r2SCAN-D4/SMD//B3LYP-D4 gives Si-H bond cleavage in Si(GeH₃)(OH)₂-H (SiGe cluster model) by aqueous HF (3 added explicit waters, c(etchant) = 1 mol/L, associative path instead of the lowest path located) (remark: this method missed its lab check; a structure keeps a stray imaginary mode) a Δ‡G at 25 °C (greatest increase from the reactants or any preceding local minimum) of 51.1 kJ/mol. HSE06 on r2SCAN+rVV10 geometries predicts that 4H-structured SrCeO₃ (P31c, stress-free) (remark: not checked against measurements; the 4H hexagonal cell is probably only metastable; the 4H hexagonal cell's phonons weren't tested) has a calculated band gap Eg of 4.0 eV.